Calculated properties

Ga3B2As5 in Cm, monoclinic, neutral interstitial B (B_i), 30-atom cell | GGA-PBEsol | max. displacement of host atoms 0.940 Å
Cu2InGaO4 in P-3m1, trigonal, neutral interstitial In (In_i), 32-atom cell | GGA-PBEsol | max. displacement of host atoms 0.772 Å
villiaumite (NaF), neutral interstitial Na (Na_i), 32-atom cell | GGA-PBEsol | max. displacement of host atoms 0.442 Å
CoNiSi4 in R-3m, rhombohedral, neutral interstitial H (H_i), 24-atom cell | GGA-PBEsol | max. displacement of host atoms 0.181 Å
HfZrO4 in P-4m2, tetragonal, neutral O vacancy (VO) (next to 2 Zr), 48-atom cell | GGA-PBEsol | max. displacement of host atoms 0.175 Å
Hf in Fm-3m, cubic, neutral interstitial Hf (Hf_i), 27-atom cell | GGA-PBE | max. displacement of host atoms 1.255 Å
Ge2BiSbTe5 in P1, triclinic, neutral interstitial Bi (Bi_i), 36-atom cell | GGA-PBEsol | max. displacement of host atoms 0.412 Å
diamond cubic Si in Fd-3m, neutral Cu interstitial, 32-atom cell | GGA-PBEsol | max. displacement of host atoms 0.070 Å
Hf2Zr3N5 in C2/m, monoclinic, neutral interstitial H (H_i), 30-atom cell | r²SCAN | max. displacement of host atoms 0.151 Å
Ge2STe in Cm, neutral H interstitial, 36-atom cell | GGA-PBE | max. displacement of host atoms 0.451 Å
CdHg2ZnS4 in Amm2, orthorhombic, neutral interstitial Cu (Cu_i), 32-atom cell | GGA-PBEsol | max. displacement of host atoms 1.008 Å
pyrochlore In2Mn2O7, neutral interstitial Mn (Mn_i), 44-atom cell | GGA-PBE | max. displacement of host atoms 0.368 Å
HfZrN2 in P-6m2, hexagonal, neutral interstitial N (N_i), 36-atom cell | GGA-PBEsol | max. displacement of host atoms 0.656 Å
TaC in P63mc, hexagonal, neutral interstitial C (C_i), 36-atom cell | GGA-PBE | max. displacement of host atoms 0.307 Å
GeSiCSn in P63mc, hexagonal, neutral C vacancy (VC), 32-atom cell | r²SCAN | max. displacement of host atoms 0.596 Å
In5AlSb6 in Pmm2, orthorhombic, neutral interstitial O (O_i), 24-atom cell | GGA-PBEsol | max. displacement of host atoms 0.597 Å
W3MoS5Se3 in P3m1, trigonal, neutral interstitial Cu (Cu_i), 36-atom cell | PBE+D3(BJ) | max. displacement of host atoms 0.236 Å
MgZn3S4 in P3m1, trigonal, neutral interstitial Cu (Cu_i), 32-atom cell | GGA-PBE | max. displacement of host atoms 0.135 Å
GdSb in Fm-3m, cubic, neutral interstitial Gd (Gd_i), 32-atom cell | GGA-PBEsol | max. displacement of host atoms 0.309 Å
PbMg2S3O12 in P63/m, hexagonal, neutral interstitial H (H_i), 36-atom cell | GGA-PBE | max. displacement of host atoms 0.156 Å
InGaAlSb3 in Imm2, orthorhombic, neutral interstitial In (In_i), 30-atom cell | GGA-PBEsol | max. displacement of host atoms 3.022 Å
HfZrSi2O8 in I-4m2, tetragonal, neutral O vacancy (VO) (site 2 of 2), 36-atom cell | GGA-PBEsol | max. displacement of host atoms 0.251 Å
wurtzite MgTe in P63mc, hexagonal, neutral interstitial Te (Te_i), 36-atom cell | GGA-PBE | max. displacement of host atoms 1.507 Å
L12 PdAu3 in Pm-3m, neutral B interstitial, 32-atom cell | GGA-PBEsol | max. displacement of host atoms 0.130 Å